First-principles data

r2SCAN+rVV10 gives K2MoOS3 in Pnma an O quadrupolar coupling constant C_Q (absolute value) of 0.053 MHz and a highest zero-field quadrupole resonance frequency of the O nuclei of 0.016 MHz. DFT (r2SCAN) gives CuInRu2Sc4 in R-3m, no. 166 an In quadrupolar coupling constant C_Q (absolute value) of 22.2 MHz and a highest zero-field quadrupole resonance frequency of the In nuclei of 3.69 MHz. DFT (r2SCAN) predicts that MgNTiY2 in P4/mmm, no. 123 has a N quadrupolar coupling constant C_Q (absolute value) of 1.70 MHz and a highest zero-field quadrupole resonance frequency of the N nuclei of 1.28 MHz. DFT (r2SCAN) gives Ga2LaNi2 in Fddd, no. 70 a Ni quadrupolar coupling constant C_Q (absolute value) of 16.3 MHz, a highest zero-field quadrupole resonance frequency of the Ni nuclei of 9.17 MHz, a gallium electric field gradient (V_zz) of 8.95 ×10²¹ V/m², an asymmetry parameter of the electric field gradient at Ga of 0.34, a Ga quadrupolar coupling constant C_Q (absolute value) of 37.0 MHz and a highest zero-field quadrupole resonance frequency of the Ga nuclei of 18.9 MHz. r2SCAN+rVV10 gives Ag2Na2Sb2Sr in R-3m, no. 166 a Sr quadrupolar coupling constant C_Q (absolute value) of 3.74 MHz, a highest zero-field quadrupole resonance frequency of the Sr nuclei of 0.623 MHz, a silver electric field gradient (V_zz) of 15.9 ×10²¹ V/m², an asymmetry parameter of the electric field gradient at Ag of 0.00, an antimony electric field gradient (V_zz) of -8.84 ×10²¹ V/m² and an asymmetry parameter of the electric field gradient at Sb of 0.00. DFT (r2SCAN) gives CCaRu2Zn2 in P4/mmm, no. 123 a Ru quadrupolar coupling constant C_Q (absolute value) of 128 MHz, a highest zero-field quadrupole resonance frequency of the Ru nuclei of 38.2 MHz, a zinc electric field gradient (V_zz) of -5.01 ×10²¹ V/m², an asymmetry parameter of the electric field gradient at Zn of 0.00, a Zn quadrupolar coupling constant C_Q (absolute value) of 14.8 MHz and a highest zero-field quadrupole resonance frequency of the Zn nuclei of 4.43 MHz. DFT (r2SCAN) predicts that LaNi2Sc in Amm2, no. 38 has a Sc quadrupolar coupling constant C_Q (absolute value) of 8.69 MHz and a highest zero-field quadrupole resonance frequency of the Sc nuclei of 1.81 MHz. r2SCAN+rVV10 predicts that C2H8CdCl2N4S2 in Pmn2_1, no. 31 has a S quadrupolar coupling constant C_Q (absolute value) of 34.5 MHz and a highest zero-field quadrupole resonance frequency of the S nuclei of 17.5 MHz.